Within r2SCAN on HSE06 geometries, a Cu–Al defect pair (Cu<sub>i</sub>–Al<sub>Hf</sub>) in monoclinic hafnia [P2<sub>1</sub>/c, monoclinic] (charge +1, spin 1/2, about C1 symmetry, nucleus: O with 1 Al at 1.92 Å, 1 Cu at 1.95 Å and 2 Hf at 2.17 to 2.22 Å, 1.95 Å from the atom with the most spin) (remark: in a test radical the isotropic part was over 25% off the all-electron value) is found to have an isotropic ¹⁷O hyperfine coupling a of -44.5 MHz and an axial ¹⁷O hyperfine coupling b (A∥ = a + 2b) of -17.4 MHz.
Within hybrid DFT (HSE06), Ca on Al's site next to Si on Al's site in alpha-Al2O3 [R-3c] (charge -1, spin 1/2, about C1 symmetry, nucleus: O with 3 Al at 1.79 to 1.93 Å, 2.29 Å from the atom with the most spin) (remark: this charge is never the stable one) is found to have an isotropic ¹⁷O hyperfine coupling a of -127 MHz, an axial ¹⁷O hyperfine coupling b (A∥ = a + 2b) of -15.4 MHz, a quadrupole coupling eQVzz/h of ¹⁷O of 2.51 MHz, a field-gradient asymmetry η of 0.83, a net spin on the atom (in its Voronoi cell) of 0.109 electrons and a net s spin on the atom (in its PAW sphere) of 0.014 electrons.
Within DD-PBE0 on HSE06 geometries, Ti-site Zn (ZnTi) in anatase titanium dioxide [I4<sub>1</sub>/amd, tetragonal] (charge -1, spin 1/2, about C2v symmetry, nucleus: O with 2 Ti at 2.07 Å and 1 Zn at 2.21 Å, with the most spin) (remark: this charge is never the stable one) is found to have an isotropic ¹⁷O hyperfine coupling a of -42.5 MHz, an axial ¹⁷O hyperfine coupling b (A∥ = a + 2b) of -127 MHz, a quadrupole coupling eQVzz/h of ¹⁷O of -13.9 MHz and a net spin on the atom (in its Voronoi cell) of 0.867 electrons.
A S–Mg defect pair (SO–MgSi) in alpha-quartz silica (charge -1, spin 1/2, about C1 symmetry, nucleus: O with 1 Si at 1.57 Å and 1 Mg at 1.89 Å, 2.67 Å from the atom with the most spin) was studied in hybrid DFT (HSE06), where its isotropic ¹⁷O hyperfine coupling a equals -48.5 MHz, its axial ¹⁷O hyperfine coupling b (A∥ = a + 2b) equals -18.9 MHz, its quadrupole coupling eQVzz/h of ¹⁷O equals -2.36 MHz, its field-gradient asymmetry η equals 0.77, its net spin on the atom (in its Voronoi cell) equals 0.115 electrons and its net s spin on the atom (in its PAW sphere) equals 0.007 electrons.
Within hybrid DFT (HSE06), Zr-site Ga (GaZr) in baddeleyite (zirconium dioxide) (charge +1, spin 1, about C1 symmetry, nucleus: O with 1 Ga at 1.98 Å and 3 Zr at 2.24 to 2.41 Å, 2.86 Å from the atom with the most spin) (remark: a lower, rearranged state exists) is found to have an isotropic ¹⁷O hyperfine coupling a of -3.44 MHz, an axial ¹⁷O hyperfine coupling b (A∥ = a + 2b) of -4.17 MHz, a quadrupole coupling eQVzz/h of ¹⁷O of -2.82 MHz, a field-gradient asymmetry η of 0.30, a net spin on the atom (in its Voronoi cell) of 0.053 electrons and a net s spin on the atom (in its PAW sphere) of 0.001 electrons.
Within hybrid DFT (HSE06), a H–Li defect pair (H<sub>i</sub>–Li<sub>Ga</sub>) in β-gallium(III) oxide [C2/m, monoclinic] (charge +1, spin 1, on the Ga site with 4 O at a mean 1.84 Å, about Cs symmetry, nucleus: O with 3 Ga at 1.85 to 2.01 Å, 2.44 Å from the atom with the most spin, mean of 2 alike) is found to have an isotropic ¹⁷O hyperfine coupling a of -20.6 MHz, an axial ¹⁷O hyperfine coupling b (A∥ = a + 2b) of -14.0 MHz, a quadrupole coupling eQVzz/h of ¹⁷O of 2.81 MHz, a field-gradient asymmetry η of 0.11, a net spin on the atom (in its Voronoi cell) of 0.160 electrons and a net s spin on the atom (in its PAW sphere) of 0.006 electrons.
Within PBEsol on HSE06 geometries, a vacancy–P defect pair (VO–PSi) in zircon-type ZrSiO<sub>4</sub> (charge 0, spin 1/2, about Cs symmetry, nucleus: O with 1 Si at 1.63 Å and 2 Zr at 2.16 to 2.19 Å, 2.16 Å from the atom with the most spin) is found to have an isotropic ¹⁷O hyperfine coupling a of 6.66 MHz, an axial ¹⁷O hyperfine coupling b (A∥ = a + 2b) of -1.10 MHz, a quadrupole coupling eQVzz/h of ¹⁷O of -2.71 MHz and a net spin on the atom (in its Voronoi cell) of 0.057 electrons.
Within hybrid DFT (HSE06), a P–P defect pair (PSi–PSi) in tetragonal hafnium silicate [I4<sub>1</sub>/amd, tetragonal] (charge -1, spin 1/2, about C1 symmetry, nucleus: O with 1 P at 1.72 Å and 2 Hf at 2.11 to 2.12 Å, 1.72 Å from the atom with the most spin, the higher in isotropic coupling's size of 2 such) (remark: this charge is never the stable one) is found to have an isotropic ¹⁷O hyperfine coupling a of -105 MHz, an axial ¹⁷O hyperfine coupling b (A∥ = a + 2b) of -17.2 MHz, a quadrupole coupling eQVzz/h of ¹⁷O of -3.87 MHz, a field-gradient asymmetry η of 0.75, a net spin on the atom (in its Voronoi cell) of 0.114 electrons and a net s spin on the atom (in its PAW sphere) of 0.012 electrons.
Ti-site Tc (TcTi) in antiferrodistortive STO (charge +2, spin 1/2, about C1 symmetry, nucleus: O with 1 Tc at 1.88 Å, 1 Ti at 2.10 Å and 2 Sr at 2.75 to 2.76 Å, 1.88 Å from the atom with the most spin) was studied in DD-PBE0 on HSE06 geometries (remark: some of the distortion may be the host's own), where its isotropic ¹⁷O hyperfine coupling a equals -4.40 MHz, its axial ¹⁷O hyperfine coupling b (A∥ = a + 2b) equals -15.8 MHz and its net spin on the atom (in its Voronoi cell) equals 0.096 electrons.
Within DD-PBE0 on HSE06 geometries, O on P's site next to a vacancy of Ga in zinc-blende GaP [F-43m] (charge 0, spin 1, about C3v symmetry, nucleus: O with 3 Ga at 1.99 Å, part of the defect, 4.25 Å from the atom with the most spin) is found to have an isotropic ¹⁷O hyperfine coupling a of 0.71 MHz, an axial ¹⁷O hyperfine coupling b (A∥ = a + 2b) of 0.02 MHz, a quadrupole coupling eQVzz/h of ¹⁷O of 7.26 MHz and a net spin on the atom (in its Voronoi cell) of 0.003 electrons.
A Zr–Ge defect pair (ZrY–GeY) in cubic yttria (charge +1, spin 1/2, on the Y site with 6 O at a mean 2.28 Å and the Y site with 6 O at a mean 2.28 Å, about C1 symmetry, nucleus: O with 1 Ge at 1.84 Å and 3 Y at 2.33 to 2.44 Å, 1.84 Å from the atom with the most spin) was studied in DD-PBE0 on HSE06 geometries (remark: this charge is never the stable one), where its isotropic ¹⁷O hyperfine coupling a equals -50.3 MHz, its axial ¹⁷O hyperfine coupling b (A∥ = a + 2b) equals -13.8 MHz, its quadrupole coupling eQVzz/h of ¹⁷O equals -4.54 MHz and its net spin on the atom (in its Voronoi cell) equals 0.082 electrons.
Within r2SCAN on HSE06 geometries, Zn-site Bi (BiZn) in wurtzite zinc oxide (charge +2, spin 1/2, about C3v symmetry, nucleus: O with 4 Zn at 1.98 to 2.07 Å, 3.16 Å from the atom with the most spin) (remark: in a test radical the isotropic part was over 25% off the all-electron value) is found to have an isotropic ¹⁷O hyperfine coupling a of -3.87 MHz and an axial ¹⁷O hyperfine coupling b (A∥ = a + 2b) of -2.77 MHz.